Calculated properties

Within HSE06 on r²SCAN geometries, Si (Fd$\bar{3}$m, No. 227) (tensile loading in the [111] direction, uniaxial stress state) (remark: the same calculation in r2SCAN missed its lab check) is found to have an ideal tensile strength estimated at the r2SCAN peak strain of 22.4 GPa.
Within ωB97M-V without VV10//ωB97X-D3(BJ), gaseous SiH3(CH2tBu) (name: (neopentyl)silane) (remark: not checked against measurements) is found to have a mean static electronic polarisability of 13.6 Å³.
the reaction cyclo[CH2CH2CHCHCH]* → CpH* + H* on Al/Rh-terminated RhAl(110) was studied in harmonic transition-state theory on RPBE//rev-vdW-DF2, where its log10(k$_{1}$/s⁻¹), forward step, T = 200 °C equals 7.2, its log10(k$_{1}$/s⁻¹), forward step, T = 300 °C equals 8.3, its log10(k$_{1}$/s⁻¹), forward step, T = 400 °C equals 9.1 and its log10 of the reverse rate constant in s⁻¹ at 300 °C, per site at unit coverages equals 5.8.
adsorbed CH$_{3}$CHC on Si–Ti-terminated C54-TiSi$_{2}$(131) (lattice constants ordered a < b < c) was studied in r²SCAN+rVV10//rev-vdW-DF2 (remark: the same calculation in rev-vdW-DF2 missed its lab check), where its formation energy referenced to gas-phase CH$_{4}$ and H$_{2}$ equals 2.52 eV.
Within r²SCAN+rVV10, the etch step (*O)3SiF + H2O(g) + H2O(g) → (*O)2SiF(OH) + *OH + H2O(g) (H2O breaking the Si-O back bond, with a second H2O as the proton's relay) on OH-terminated amorphous SiO$_{2}$ (4.1 OH nm⁻²) (Si site with initial bond lengths Si-F 1.58 Å and Si-O 1.60, 1.61, 1.63 Å, breaking the 1.61 Å bond, 1.45 nm² cell) (remark: this method missed its lab check on barriers; a higher saddle may lie on the way; one patch of a glass that a learned potential made; one site of one small amorphous model; other bonds change too; the reference surface relaxed to a lower form; the surface is metastable, as it has a lower form) is found to have an intrinsic activation barrier (referenced to the adsorbed reactants) of 0.85 eV, a transition-state energy minus the sum of the isolated reactant energies of -0.42 eV and a reverse activation barrier with respect to the adsorbed final state of 1.48 eV.
HexSH adsorbed on hydroxylated monoclinic HfO2(-111), with 2.3 terminal OH and 2.3 bridging OH per nm² (not dissociated, surface concentration 0.76E14 cm-2) was studied in r²SCAN+rVV10, where its shortest interfacial S-Hf bond, adsorbate S to substrate Hf equals 2.82 Å, its shortest hydrogen bond donated by the adsorbate's S-H group, H···O distance equals 1.90 Å and its maximum change in S–H bond length upon adsorption equals 0.025 Å.
Within r²SCAN+rVV10, B$_{2}$H$_{6}$ adsorbed on a bare AlN(10$\bar{1}$0) slab (not dissociated, surface concentration 1.08E14 cm-2) (remark: at best metastable, as a reacted form is lower in r2SCAN+rVV10) is found to have a Bader charge on the adsorbate (net, positive for electron loss) of -0.15 e and an adsorption-induced vacuum level shift of -0.55 eV.
A F dopant on an O site (F$_{O}$) in θ-Al$_{2}$O$_{3}$ (charge 0, spin 1/2, on the O site with 3 Al at a mean 1.79 Å, about Cs symmetry, nucleus: Al with 6 O at 1.84 to 2.01 Å, 3.23 Å from the atom with the most spin, mean of 2 alike) was studied in r²SCAN on HSE06 geometries (remark: this charge is never the stable one), where its atomic spin population (Voronoi partitioning) equals 0.006 electrons.